First-principles data

Task: estimate the r2SCAN result for a W_Si center in zinc-blende SiC (lowest-energy structure taken separately for each charge) (remark: not checked against measurements).
Answer: relaxation volume in charge state 0 8.0 Å^3, dE_f/dε for biaxial strain in the (001) plane, tension positive, q = 0 -153 meV/% and ∂E_form/∂ε for [110] uniaxial loading with free lateral relaxation, tensile strain positive, charge 0 -81 meV/%